Computed values

Task: estimate the HSE06 result for a film, in (100) orientation, of Ca₆GaAl (~13 Å thick ({110} of the parent tetragonal lattice)) (remark: doubtful: this k-mesh is coarse for a metal).
Answer: work function 2.98 eV

Q: What does HSE06 give for Ti₅AlPb₂(101) surface (I4/mcm) (slab thickness = 11.6 Å)?
A: The work function is 3.83 eV.

Q: What does r²SCAN give for Y₅SbBi₄(100) surface (Immm) (slab thickness = 6.6 Å)?
A: The work function is 3.88 eV.

Task: estimate the BEEF-vdW result for YTi₂Co₃(110) surface (P4/mmm) (slab thickness = 4.2 Å).
Answer: work function 3.61 eV

Q: What does r²SCAN give for In substituting for Ge (next to 2 S and 4 Se) in a sheet of Sn2Ge2S3Se5 (1 in 4) (remark: doubtful)?
A: The work function is 6.44 eV.

Q: What does r²SCAN give for Hf₄FeSi(110) surface (P4/mcc) (slab thickness = 9.0 Å)?
A: The work function is 3.24 eV.

Task: estimate the HSE06 result for P substituting for Te (6-fold site) in a sheet of VTe5 (1 in 30) (remark: doubtful).
Answer: work function 4.52 eV

Q: What does HISS give for ZrPdSb(001) surface (Pnma) (slab thickness = 15.8 Å)?
A: The work function is 3.71 eV.

Task: estimate the HSE06 result for Ga₂Al₃(101̄1) surface (R3̄m) (slab thickness = 5.0 Å).
Answer: work function 3.93 eV

Q: What does PBEsol give for CaAgF₄(001) surface (I4₁/a) (slab thickness = 10.1 Å)?
A: The work function is 6.29 eV.

Q: What does r2SCAN+SOC give for RhPt₅(110) surface (P4/mmm) (slab thickness = 3.9 Å)?
A: The work function is 5.72 eV.

Task: estimate the r²SCAN result for the (100) surface of VPtGa (I4mm) (9.7 Å film).
Answer: work function 4.32 eV

Task: estimate the HSE06 result for the (100) surface of Pd5Au2Sb (I4/mmm) (8.2 Å film).
Answer: work function 4.93 eV

Task: estimate the PBEsol result for a film, in (110) orientation, of Mg₂ZrTi (approximately 8 Å thick, with Ag on the outermost Mg sites) (remark: doubtful: the cells may be in different spin or electronic states, so their differences needn't come from the stated change).
Answer: work function 3.69 eV

Task: estimate the PBEsol result for the (110) surface of Ti5CrRh4 (P4/mmm) (4.2 Å film).
Answer: work function 4.17 eV

Q: What does HSE06 give for Zr₃NbAl₂C₂(112̄0) surface (P3m1) (slab thickness = 6.5 Å)?
A: The work function is 2.95 eV.

Task: estimate the PBEsol result for the (110) surface of CaCuO2 (Cmmm) (13.5 Å film).
Answer: work function 5.85 eV

Task: estimate the WC result for the (001) surface of HfTiGe (I4/mmm) (14.7 Å film).
Answer: work function 3.06 eV

Q: What does LDA give for the (111) surface of YGa3 (Pm-3m) (7.3 Å film)?
A: The work function is 3.93 eV.

Task: estimate the v2-sregTM result for a film, in (100) orientation, of Ta₂WMn (roughly 9 Å in thickness, a {110} face of the cubic parent, outermost manganese substituted with rhenium).
Answer: work function 4.90 eV

Q: What does HSE06 give for Mg₂Ga₂Al₃(100) surface (C2/m) (slab thickness = 4.7 Å)?
A: The work function is 4.11 eV.

Task: estimate the r²SCAN result for ZrPdIn₂(010) surface (Cmcm) (slab thickness = 10.4 Å).
Answer: work function 3.89 eV

Q: What does r²SCAN give for UHg₂(101̄0) surface (P6/mmm) (slab thickness = 4.4 Å)?
A: The work function is 4.11 eV.

Q: What does r²SCAN give for Mn₃Rh₂Pt(101̄0) surface (P3̄m1) (slab thickness = 7.4 Å)?
A: The work function is 4.28 eV.

Task: estimate the SG4 result for a film, in (0001) orientation, of CaY₃ (film thickness ca. 11 Å, {0001} surface in the underlying hexagonal setting, Sr substitution at the outermost Ca positions).
Answer: work function 3.06 eV

Q: What does PBEsol give for TaIrAl(101̄0) surface (P6̄2m) (slab thickness = 19.3 Å)?
A: The work function is 4.60 eV.

Task: estimate the r2SCAN+rVV10 result for Ta₆Cr₅Mn(001) surface (Immm) (slab thickness = 6.5 Å).
Answer: work function 4.75 eV

Q: What does r²SCAN give for the (0001) surface of Ag8Cu (R-3) (13.8 Å film)?
A: The work function is 4.36 eV.

Q: What does PBEsol give for the (100) surface of HfCrN (P4/nmm) (6.2 Å film)?
A: The work function is 3.83 eV.

Q: What does HSE06 give for La₂PdZn(100) surface (P2₁/m) (slab thickness = 11.1 Å)?
A: The work function is 2.69 eV.

Task: estimate the MGGAC result for BaGa₂Al₄(110) surface (Cmmm) (slab thickness = 8.6 Å).
Answer: work function 4.05 eV

Q: What does HSEsol+SOC give for Ti₄IrRh(101) surface (P4/mmm) (slab thickness = 5.8 Å)?
A: The work function is 3.32 eV.